We ran r2SCAN on cubic NiP$_{2}$ (100) [Pa$\bar{3}$] (slab: large) and found that its C adsorption energy (r2SCAN) is 3.44 eV.
We ran r2SCAN on orthorhombic TiCoNi$_{2}$ (100) [Amm2] and found that its C adsorption energy (r2SCAN) is 1.342 eV, its adsorption energy of CH$_{3}$ calculated with the r²SCAN functional is -0.13 eV and its difference in adsorption energy (C minus CH$_{3}$) at the r2SCAN level is 1.47 eV.
When TbPd5Al2 (001) [I4/mmm, No. 139] is calculated with r2SCAN, the C adsorption energy (r2SCAN) is 2.918 eV, the adsorption energy of CH$_{3}$ calculated with the r²SCAN functional is 0.06 eV and the difference in adsorption energy (C minus CH$_{3}$) at the r2SCAN level is 2.85 eV.
When tetragonal ThMg$_{2}$Pd$_{5}$ (114) [I4/mmm] is calculated with r2SCAN, the C adsorption energy (r2SCAN) is 3.249 eV, the adsorption energy of CH$_{3}$ calculated with the r²SCAN functional is 0.71 eV and the difference in adsorption energy (C minus CH$_{3}$) at the r2SCAN level is 2.54 eV.
We ran r2SCAN on hexagonal YIr$_{3}$B$_{2}$ (10$\bar{1}$0) [P6/mmm] (slab: large) and found that its C adsorption energy (r2SCAN) is 1.44 eV, its O adsorption energy (r2SCAN) is -1.94 eV and its r²SCAN adsorption energy difference ΔE_C* − ΔE_O* is 3.376 eV.
When olivine Co$_{2}$SiO$_{4}$ (100) (slab: large) is calculated with r2SCAN, the C adsorption energy (r2SCAN) is 4.86 eV, the O adsorption energy (r2SCAN) is 1.79 eV and the r²SCAN adsorption energy difference ΔE_C* − ΔE_O* is 3.067 eV.
We ran r2SCAN on the (010) surface of Mn2CoGe [Imm2] (slab: large) and found that its C adsorption energy (r2SCAN) is 1.80 eV.
We ran r2SCAN on ullmannite-type PdSbS (100) [P2$_{1}$3] and found that its C adsorption energy (r2SCAN) is 3.938 eV, its adsorption energy of CH$_{3}$ calculated with the r²SCAN functional is 0.63 eV and its difference in adsorption energy (C minus CH$_{3}$) at the r2SCAN level is 3.31 eV.
When hexagonal CePdAs (10$\bar{1}$2) [P6$_{3}$/mmc] is calculated with r2SCAN, the C adsorption energy (r2SCAN) is 3.041 eV, the adsorption energy of CH$_{3}$ calculated with the r²SCAN functional is 0.08 eV and the difference in adsorption energy (C minus CH$_{3}$) at the r2SCAN level is 2.96 eV.
When tetragonal FeIr$_{4}$ (121) [I4/m] (slab: large) is calculated with r2SCAN, the C adsorption energy (r2SCAN) is 1.41 eV, the O adsorption energy (r2SCAN) is 0.29 eV and the r²SCAN adsorption energy difference ΔE_C* − ΔE_O* is 1.117 eV.
We ran r2SCAN on orthorhombic Y$_{3}$Rh (100) [Pnma] (slab: large) and found that its C adsorption energy (r2SCAN) is 0.43 eV.
We ran r2SCAN on tetragonal Ni$_{7}$SnP$_{2}$ (001) [I4/mmm] and found that its C adsorption energy (r2SCAN) is 1.52 eV, its O adsorption energy (r2SCAN) is 0.01 eV and its r²SCAN adsorption energy difference ΔE_C* − ΔE_O* is 1.50 eV.
When orthorhombic Pt$_{2}$HfGe (112) [Cmcm] (slab: large) is calculated with r2SCAN, the C adsorption energy (r2SCAN) is 2.91 eV, the O adsorption energy (r2SCAN) is -0.53 eV and the r²SCAN adsorption energy difference ΔE_C* − ΔE_O* is 3.444 eV.
When the (110) surface of Co2TaAl [Fm-3m] is calculated with r2SCAN, the C adsorption energy (r2SCAN) is 0.814 eV, the adsorption energy of CH$_{3}$ calculated with the r²SCAN functional is -0.08 eV and the difference in adsorption energy (C minus CH$_{3}$) at the r2SCAN level is 0.89 eV.
When tetragonal Mn$_{2}$Pd$_{6}$Cu (301) [P4$_{2}$/mnm] is calculated with r2SCAN, the C adsorption energy (r2SCAN) is 2.978 eV, the adsorption energy of CH$_{3}$ calculated with the r²SCAN functional is 0.71 eV and the difference in adsorption energy (C minus CH$_{3}$) at the r2SCAN level is 2.27 eV.
We ran r2SCAN on L12 MgPt$_{3}$ (111) and found that its C adsorption energy (r2SCAN) is 1.646 eV, its adsorption energy of CH$_{3}$ calculated with the r²SCAN functional is 0.52 eV and its difference in adsorption energy (C minus CH$_{3}$) at the r2SCAN level is 1.13 eV.